First-principles data

At the HISS level, AsTeU (#129) (+4.5% biaxial strain in the (001) plane) (remark: doubtful: the run may have ended in a false, metastable or unconverged electronic or spin state) shows a density of states within about 0.2 eV of the Fermi level of 0.269 states/eV per atom, a spin polarisation near the Fermi level of 40.13 %, a largest spin moment on one atom of 2.035 μB, an energy relative to the unstrained cell of 64.58 meV/atom and a mean in-plane stress, positive in tension of 5.498 GPa. In experiments on unstrained AsTeU (I4/mmm), the ordered moment is 1.29 μB (for U, neutron diffraction).

According to DFT-r2SCAN, TaTi2Cr4Mo (Pmmm) has a density of 8.713 g/cm³, a mean distance to the nearest neighbour of 2.548 Å, a lattice constant a of 4.119 Å, a lattice constant b of 4.412 Å, a lattice constant c of 6.090 Å and a mean distance from the Ti site to its 8 nearest neighbours of 2.621 Å.

At the HSEsol level, Au2In2Sb (P3m1) (at 3 GPa) shows a density of states within about 0.2 eV of the Fermi level of 0.323 states/eV per atom.

At the DFT-r2SCAN level, F5OV2 (#5) (-1.2% biaxial strain in the (001) plane) shows a lattice constant a of 8.605 Å, a lattice constant b of 5.089 Å, a lattice constant c of 5.320 Å, a density of 3.630 g/cm³ and a mean distance to the nearest neighbour of 1.866 Å.

At the mBEEF level, Mo3NbTa2 (#166) shows an energy of formation of 0.1 eV/atom.

At the DFT-r2SCAN level, tristrontium dinitride (Sr3N2) (#12) (-3% uniaxial strain along [100]) shows a longest distance from N to its first shell of neighbours of 3.017 Å and a mean transverse strain of 1.283 %.

According to MS1, WIr2Co (I4/mmm) (spins up-down-up-down) (remark: doubtful) has an energy relative to the parallel start of 154.4 meV per Co atom.

According to DFT-PBEsol, CrNi6Al (P4/mmm) has an energy of formation of -0.2 eV/atom.